Simulation summary

## CdZnSn2Sb4 [I-4, #82], uniaxially strained by -3% along [100]
MACE-MPA-0 (machine-learned potential) results
volume: 34 Å³/atom